Within r²SCAN+rVV10, SiMe2Cl2 adsorbed on amorphous SiO2 with 4.1 OH per nm² (molecularly adsorbed at 0.69 per nm²) (remark: one small patch, and a learned potential made the glass; the surface is metastable, as it has a lower form) is found to have a closest H···Cl hydrogen-bonding contact, surface O-H as donor of 2.38 angstrom and a largest change in Si-Cl bond length on adsorption of 0.030 angstrom.